Calculated properties

* bare (100) face of TiN vs. amorphous SiO<sub>2</sub> with 4.1 OH per nm², initial uptake of (1-ethyl-1,4-cyclohexadiene)(ethylbenzene)ruthenium after the inhibitor butanethiol (100 Pa; a layer with a one-molecule gap in each cell wherever it stays), precursor supplied at 10 Pa: transition-state theory on rev-vdW-DF2//r²SCAN+rVV10 (no better than guessing on published processes) (remark: this method missed its lab check on sticking probabilities; first steps on ideal surfaces, not a film's selectivity; one patch of a glass that a learned potential made; the limits are for a further step that takes 1 s or no time; the reference surface relaxed to a lower form; the slab has a lower form; this approach missed its lab check on selectivity; uptake on SiO2 is rough; uptake on TiN(100) may be too low) lower bound of log10 of the TiN(100)-to-SiO<sub>2</sub> uptake-rate ratio at 150 °C -54.0, lower bound of log10 of the TiN(100)-to-SiO<sub>2</sub> uptake-rate ratio at 250 °C -43.7, lower bound of log10 of the TiN(100)-to-SiO<sub>2</sub> uptake-rate ratio at 350 °C -36.5, upper bound of the log10 uptake-rate ratio of TiN(100) to SiO<sub>2</sub> at 150 °C -47.9, upper bound of the log10 uptake-rate ratio of TiN(100) to SiO<sub>2</sub> at 250 °C -35.9, upper bound of the log10 uptake-rate ratio of TiN(100) to SiO<sub>2</sub> at 350 °C -29.3
* gas-phase DEA channel W(CO)<sub>4</sub>(PF<sub>3</sub>) + e⁻ → W(CO)<sub>4</sub> + PF<sub>3</sub>⁻: r²SCAN-D4//ωB97X-D3(BJ) (remark: not checked against measurements) 0 K thermochemical limit for the reaction 2.00 eV
* free-standing (211) slab of antipolar orthorhombic (Pbca) Hf<sub>0.5</sub>Zr<sub>0.5</sub>O<sub>2</sub> with 5 cation layers, cations ordered in alternating Hf and Zr planes, 4 H<sub>2</sub>O added to each face of the 90 Å² surface cell, Miller indices for a 10.0 × 5.2 × 5.1 Å cell: r²SCAN+rVV10 (remark: not checked against measurements; sensitive to the arrangement of H) absolute difference in E<sub>vac</sub> between the top and bottom surfaces 0.37 eV, IP − IP_bare (each from the bulk valence band edge and averaged over both faces) -0.88 eV
* OH-terminated amorphous SiO<sub>2</sub> (4.1 OH nm⁻²), Mo(CO)6 adsorbed on a full inhibitor layer of butyltrihydroxysilane (bound by Si(nBu)(OH)3 + H* → SiC4H11O2* + H2O; 2.8 per nm²), supercell area of 1.45 nm²: ωB97M-V//r²SCAN+rVV10 (remark: not checked against measurements; one patch of a glass that a learned potential made; the slab has a lower form) adsorption energy of the intact molecule, negative when bound -0.72 eV
* MoSi2 (I4/mmm), Cu migration by the vacancy mechanism, on Si's site, paired with a vacancy of Si: RPBE on r²SCAN geometries (remark: not checked against measurements; may not be converged with the cell's size; a lower, disordered structure isn't counted) impurity–vacancy binding energy (positive if attractive) -0.59 eV
* Si(nPr)(OMe)3 adsorbed on bare Co(0001), coverage 0.68 per nm², intact: r²SCAN+rVV10 shortest O_ads–Co_surf bond distance 2.16 Å, largest change in Si-O bond length on adsorption 0.034 Å, largest change in C-O bond length on adsorption 0.027 Å
* initially bare Si0.5Ge0.5(100), with buckled dimers (p(2×2)), after adsorbing 4.9 F per nm², removal of one surface atom as SiF4(g), cell area 1.23 nm²: r²SCAN+rVV10 (remark: not checked against measurements; a rebuilt layer, which a real surface needn't reach; an upper bound; one random arrangement of the alloy) lowest-energy removal cost among the sites examined, any ligands taken off the surface 1.93 eV
* amorphous In<sub>2</sub>O<sub>3</sub>, O atom (bonded to 3 In at 2.11 to 2.19 Å), undefected host, quenched structure no. 2: r²SCAN with semicore states (remark: such values missed their lab check; a learned potential made the glass) C_Q(¹⁷O) 4.17 MHz